Calculated properties

dimer-reconstructed Ge(100)-(2×1) surface with each dimer atom capped by one H, etch step (*Ge)2(*GeH)GeH + H2O(g) → (*Ge)(*GeH)GeH(OH) + *GeH (H2O breaking the Ge-Ge back bond), surface area of 1.28 nm² per cell / RPBE//r²SCAN+rVV10 (remark: not checked against measurements) / reactant adsorption energy before reaction (negative means binding): 0.09 eV / energy of the product relative to the separated reactants: 1.08 eV
Cl-covered Si(001)-2×1, reaction GeCl2(g) + Cl* → GeCl3* (insertion in a surface bond) at a surface Ge atom next to Ge, 2.36 nm² cell / ωB97M-V//r²SCAN+rVV10 with a CCSD(T) cluster correction (remark: not checked against measurements) / reactant adsorption energy (negative if bound): -0.38 eV / E(product) − E(separated reactants): -0.77 eV
clean Si(001)-(2×1) with one top-layer Sn neighbour that is not bonded to the reaction site, at the nearest like site, reaction PH3(g) → PH2* + H* (dissociative adsorption) at the two atoms of one dimer (bare Si and bare Si), A = 2.36 nm² per surface cell / r²SCAN+rVV10 (remark: not checked against measurements; the adsorbed state is at another site) / reactant adsorption energy (negative if bound): -1.43 eV
H-covered 4H-SiC(000-1), reaction H(g) + H* → H2(g) (abstraction by a radical) at a surface C atom, A = 0.98 nm² per surface cell / HSE06-D3(BJ)//r²SCAN+rVV10 (remark: not checked against measurements) / reactant adsorption energy (negative if bound): 0.01 eV / energy of the separated products relative to the separated reactants: -0.07 eV / pre-desorption reaction energy, from separated reactants to adsorbed products: -0.16 eV / desorption energy E_des (gaseous product): 0.09 eV
uncovered monoclinic HfO2 (-111), ligand transfer O* + CF4 → O-CF3* + F*, which hands F to a top Hf atom (originally bonded to 6 O), surface area of 1.31 nm² per cell / ωB97M-V//r²SCAN+rVV10 (remark: not checked against measurements) / reactant adsorption energy before reaction (negative means binding): -0.42 eV / energy of the product relative to the separated reactants: -2.24 eV
hydroxylated rutile SnO2(110) with 4.7 terminal OH and 4.7 μ-OH per nm², reaction O-GaMe2* + H2O → O-GaMe(OH)* + CH4 (co-reactant's ligand exchange; following O-H* + GaMe3 → O-GaMe2* + CH4; the grafted Ga is bonded to one O and one OH of the surface), A = 1.29 nm² per surface cell / r²SCAN+rVV10 (remark: not checked against measurements; sensitive to the slab's thickness) / reactant adsorption energy (negative if bound): -0.82 eV / energy of the separated products relative to the separated reactants: -1.37 eV / pre-desorption reaction energy, from separated reactants to adsorbed products: -1.55 eV / desorption energy E_des (gaseous product): 0.18 eV
bare Cu(110), reaction MoCl5 → MoCl4* + Cl* (dissociative adsorption), 1.08 nm² cell / rev-vdW-DF2//r²SCAN+rVV10 (remark: not checked against measurements) / reactant adsorption energy (negative if bound): -3.83 eV / E(product) − E(separated reactants): -4.22 eV / energy of the product at the best site found, relative to the separated reactants: -4.46 eV
otherwise H-covered Si(001)-2×1 with rebonded SB steps, reaction Al(CH3)3(g) → Al(CH3)2* + CH3* (dissociative adsorption) at two neighbouring rebonded atoms at a step's foot (bare Si and bare Si), 4.73 nm² cell / r²SCAN+rVV10 (remark: not checked against measurements) / reactant adsorption energy (negative if bound): -0.85 eV / E(product) − E(separated reactants): -2.78 eV